Calculated properties

1. In3S2 in R-3m: r²SCAN formation enthalpy -0.51 eV atom⁻¹
2. TiIrAl5 in P4/mmm: GGA-PBEsol (remark: without LO-TO splitting) highest Γ-point phonon frequency 368 cm^-1
3. Zn3Zr2TiN6 in C2/m: HSEsol+SOC mean atomic volume 10.6 Å³ per atom
4. Hf2PdSb3 in P-4m2: r²SCAN length of lattice vector a 3.942 angstrom, c 8.535 angstrom, ρ 10.37 g/cc, avg. NN distance rNN 2.907 angstrom, average distance d_avg from Hf to the 9 nearest atoms 2.980 angstrom
5. MgSn2BiAs in Cmc21: LDA (remark: doubtful: it includes the strain energy of another functional's geometry) formation enthalpy -0.07 eV atom⁻¹
6. wurtzite GaN in P63mc: HSE computed direct gap Eg,dir 3.192 eV [observed: band gap = 3.44 eV (wurtzite, 300 K)]
7. ZnSiN2 in R3m, +6.75% shear strain between [1-100] and [0001]: optB88-vdW E_strained − E_unstrained 10.78 meV/atom, τ_shear 4.662 GPa
8. Cd2MgSeTe2 in Cm: r²SCAN lowest zone-center optical phonon frequency (negative if imaginary) 39.82 cm^-1, directionally averaged lattice thermal conductivity κL at room temperature 4.561 W m⁻¹ K⁻¹, Tr(κL)/3 at room temperature with zero isotopic mass variance 4.648 W m⁻¹ K⁻¹
9. In4GaP3As2 in R3m: r²SCAN lowest zone-center optical phonon frequency (negative if imaginary) 35.24 cm^-1
10. Sr2OI2 in Ibam, +1% biaxial strain in the (100) plane: r²SCAN longest center-to-vertex distance in the O coordination polyhedron 2.385 angstrom, lattice strain Δd/d0 of the (100) planes -1.589 %
11. CuYGe in P63mc, on the lattice of CuYSn: HISS electronic DOS in a window of about ±0.2 eV centered on the Fermi energy 0.086 states/eV per atom
12. SrCdIn2Sn in I4mm: HSE computed electronic band gap 0.00 eV
13. Na2NiPd2 in C2/m: GGA-PBEsol magnetization M 0.11 μB/atom
14. LaCuZn2Ge in Fmm2: HSE mean atomic volume 19.2 Å³ per atom
15. Ba3HfSn2O9 in P-3m1: PET-MAD-S 1.6 (machine-learned potential) bulk modulus B0 157 GPa
16. In4AlSb5 in Imm2: GGA-PBEsol lowest zone-center optical phonon frequency (negative if imaginary) 35.05 cm^-1, directionally averaged lattice thermal conductivity κL at room temperature 8.498 W m⁻¹ K⁻¹, Tr(κL)/3 at room temperature with zero isotopic mass variance 8.533 W m⁻¹ K⁻¹
17. ZrTiSi2 in Amm2: optB88-vdW formation enthalpy -0.74 eV atom⁻¹
18. ZrNbC in R3m: PET-OMAD-S (machine-learned potential) (remark: without LO-TO splitting) highest Γ-point phonon frequency 607 cm^-1
19. Ba2AuSb in Amm2: WC (remark: doubtful: it includes the strain energy of another functional's geometry) energy relative to the Fm-3m phase 57.15 meV/atom
20. RbAuSe2O8 in P-1: GGA-PBEsol (remark: doubtful) hole effective mass (harmonic mean over directions) 2.838 m0
21. Pt3SiGe4 in R3m: GGA-PBEsol (remark: without LO-TO splitting) highest Γ-point phonon frequency 337 cm^-1
22. chalcopyrite ZnGeAs2 in I-42d: PET-OMAD-S+D3(BJ) (machine-learned potential) formation enthalpy -0.07 eV atom⁻¹ [observed: formation enthalpy = -73.2 kJ/mol]
23. LiSe in P-1: HSE computed direct gap Eg,dir 1.947 eV
24. 3R beta-CuCNS in R3m, +1% uniaxial strain along [11-20]: GGA-PBEsol lowest zone-center optical phonon frequency (negative if imaginary) 128.0 cm^-1, average electronic part of the relative permittivity 5.035, direction-averaged n(0) 2.244